Calculated properties

In6Se5S, isolated sheet, biaxially strained in plane by +2.4% by DFT-LDA => ionization energy 6.16 eV
TiCoGe (P-62m, no. 189) by LDA (VWN) => density of states N(E) averaged over approximately EF ± 0.2 eV 0.834 states/eV per atom, largest single-site spin moment (m_max) 0.000 Bohr magnetons
CaB6 (Pm-3m, no. 221) by r2SCAN meta-GGA => speed of sound (longitudinal, polycrystalline) 10.62 km s⁻¹, S-wave velocity of the polycrystalline material 6.115 km s⁻¹, θD^el 934.9 K; vs lab value: Debye temperature = 700 K (diffraction, x-ray)
Ti2Te3S, sheet, -1.5% biaxial strain in its plane by DFT (PBEsol) (remark: doubtful) => electron work function 4.96 eV
Mg3Hf2O7 (Cmc21, no. 36), +1.5% (001) biaxial strain by r2SCAN meta-GGA => effective mass of electrons 0.44 m₀
AuGaI4 (C2/m, no. 12), P = 3 GPa by PBE+D3(BJ) (remark: doubtful) => ⟨dNN⟩ 2.624 Å
ordered Pt2Ge0.5Si0.5 (P-6m2, no. 187) by r2SCAN meta-GGA => density of states N(E) averaged over approximately EF ± 0.2 eV 0.393 states/eV per atom
ordered In0.375Ga0.625N (Pm, no. 6) by MACE-MPA-0 (machine-learned potential) (remark: without LO-TO splitting) => highest phonon wavenumber at q = 0 (without LO–TO splitting) 642 cm-1